Crystal	Space group	Case	Theory	Bulk elastic modulus [GPa]
TaNb2MoC4	P1, #1	P1 order	PBEsol	327
Si5GeSn4	R3m	-	PET-MAD-S 1.6 (machine-learned potential)	61
TaNbTe4	R3m	-	r2SCAN+D3(BJ)	38
Au2MgSiS3Se	Cm, #8	-	PET-OMat-S (machine-learned potential)	31
digallium pentatelluride	Cmc2_1, #36	-	PET-MAD-S 1.6+D3(BJ) (machine-learned potential)	20
Sn3P4	P-43m, #215	-	PET-OMat-S (machine-learned potential)	39
MoPt3NiSi7	Pmm2, #25	-	PET-OMat-S (machine-learned potential)	152
Ag2CdZrSSe3	Amm2	-	MACE-MPA-0 (machine-learned potential)	27